Simulation summary

formula; space group; method; heat of formation [eV per atom]
CaSbTe; P4/nmm; r²SCAN; -0.9